Compound  Space group  Case  Functional  Result
GdCuO2  R-3m, #166  (11-20) surface, t_film = 7.2 Å  DFT-PBEsol  mean distance to the nearest neighbour 1.886 Å; distance between the film's outermost nuclei 5.190 Å; shortest distance between two atoms 1.778 Å
Ag2CuAl2  R3m  (11-20) surface, 7.1 Å film  DFT-r2SCAN  mean distance to the nearest neighbour 2.583 Å; distance between the film's outermost nuclei 5.881 Å; shortest distance between two atoms 2.429 Å
MgLaCu  P-62m  (10-10) surface, 13.2 Å film  DFT-r2SCAN  mean distance to the nearest neighbour 2.873 Å; distance between the film's outermost nuclei 12.15 Å; shortest distance between two atoms 2.684 Å
Nb2Sn  I4/mmm  (001) surface, 13.6 Å film  DFT-r2SCAN  mean distance to the nearest neighbour 2.849 Å; distance between the film's outermost nuclei 11.67 Å; shortest distance between two atoms 2.790 Å
Rh2AgSn2  P4/mbm  (100) surface, 11.3 Å film  DFT-r2SCAN  mean distance to the nearest neighbour 2.712 Å; distance between the film's outermost nuclei 9.842 Å; shortest distance between two atoms 2.634 Å
K2MnCl4Br2  I4/mmm  (101) surface, 5.7 Å film  DFT-HSE06  mean distance to the nearest neighbour 2.529 Å; distance between the film's outermost nuclei 3.210 Å; shortest distance between two atoms 2.278 Å
Sc4RhAu2Ag  R-3m  (11-20) surface, 9.4 Å film  DFT-r2SCAN  mean distance to the nearest neighbour 2.741 Å; distance between the film's outermost nuclei 7.293 Å; shortest distance between two atoms 2.619 Å
ordered PbSnSe0.5Te1.5  C2/m, #12  (010) surface, t_film = 8.9 Å  DFT-r2SCAN  mean distance to the nearest neighbour 2.929 Å; distance between the film's outermost nuclei 7.038 Å; shortest distance between two atoms 2.757 Å
LiCrSe2  R-3m, #166  (11-20) surface, t_film = 14.6 Å  DFT-r2SCAN  mean distance to the nearest neighbour 2.527 Å; distance between the film's outermost nuclei 13.11 Å; shortest distance between two atoms 2.418 Å
Cs2IrCl4Br2  I4/mmm, #139  (100) surface, t_film = 3.7 Å  DFT-r2SCAN  mean distance to the nearest neighbour 2.624 Å; distance between the film's outermost nuclei 3.308 Å; shortest distance between two atoms 2.351 Å
Hf3ZrSe6Te2  Cm  sheet, 2 layers  r2SCAN+D3(BJ)  mean distance to the nearest neighbour 2.697 Å; height between the outermost atoms 9.860 Å; mean spacing of the layers 6.417 Å
ZrPtZnIn  F-43m, #216  (110) surface, t_film = 9.3 Å  DFT-r2SCAN  mean distance to the nearest neighbour 2.738 Å; distance between the film's outermost nuclei 8.198 Å; shortest distance between two atoms 2.665 Å